DFT results

LDA run on Sr2In2Si2PN5 [No. 1] (remark: doubtful: it includes the strain energy of another functional's geometry) finished: ΔHf = -0.88 eV per atom
rVV10 run on ScGeTe3 [No. 162] (remark: doubtful: the gap is so narrow that the bands may be inverted) finished: CBM effective mass = 0.39 m_0